DFT results

Crystal, Space group, System, Method, Bulk modulus [GPa]
Al3 Fe1 Ru2, Cmmm, NM calculation, DFT (r2SCAN), 211
Ti4BeGe5Sb2, Amm2, -, DFT (r2SCAN), 112
Ag1 Ba2 Cs1 F2 Hg2 Se2 Te2, Cm, -, r2SCAN+rVV10, 30
Hf1 O6 Ti2, C2/m, -, r2SCAN+rVV10, 189
Mo1 O6 Te1, P-1, -, DFT (r2SCAN), 80
Cu1 Mg1 O10 Se3 Te1, P-1, -, r2SCAN+U+rVV10, 68
Y4Ge3, I-43d, -, DFT (r2SCAN), 71
Cu1 Ge1 Ni6, Fm-3m, -, DFT (r2SCAN), 208
Pa1 Pt5 Si1, P4/mmm, -, DFT (r2SCAN), 220
α-gadolinium disilicate, -, -, DFT (r2SCAN), 136
VFeB6, Pmn21, -, DFT (r2SCAN), 283
perovskite lanthanum tungsten nitride, -, -, DFT (r2SCAN), 182